Computed values

- tetragonal FeAl (space group P4/mmm), j: 1.4, double counting: fixed, bands: r2scan, kelvin: 600: r2SCAN+DMFT at 600 K with J = 1.4 eV and a fixed double counting change in resistivity ρ on lowering the assumed scattering rate from Γ to Γ/10 15 %, paramagnetic PF (DMFT, 600 K) 0.1 μW/(cm K²), paramagnetic DMFT electronic thermal conductivity at 600 K 11.9 W/mK
- tetragonal V2Fe4GeSi (space group P4/mmm): r2SCAN+DMFT at 600 K with a fixed double counting change in resistivity ρ on lowering the assumed scattering rate from Γ to Γ/10 46 %